Simulation summary

crystal, functional, remark, result
orthorhombic In₄Se₃(010)/cubic GeTe(100) interface, r2SCAN+rVV10 with HSE06 band edges, -, Ev(In₄Se₃) - Ev(GeTe) -0.563 eV; Ec(In₄Se₃) - Ec(GeTe) -0.221 eV
cubic GaAs(100)/rock-salt HoN(100) interface, r2SCAN+rVV10 with HSE06 band edges, 4f levels left out, Ev(GaAs) - Ev(HoN) 0.916 eV; Ec(GaAs) - Ec(HoN) 1.39 eV